Computed values

GaN (gallium nitride), interstitial Fe atom, charge +3, spin 5/2, about C3v symmetry, nucleus: Ga with 4 N at 1.88 to 2.06 Å and 1 Fe at 2.54 Å, 2.54 Å from the atom with the most spin, mean of 3 alike; PBEsol on HSE06 geometries (remark: the isotropic part lacks core polarization); isotropic hyperfine parameter a(⁶⁹Ga): -3.33 MHz; ⁶⁹Ga anisotropic hyperfine parameter b (A∥ = a + 2b): -0.76 MHz